Simulation summary

Compound; Space group; Functional; Result
CoGe2; I4/mcm; PBEsol; cell volume per atom 13.5 Å³/atom
Heusler MgPd2In; -; rVV10; calculated E_gap 0.00 eV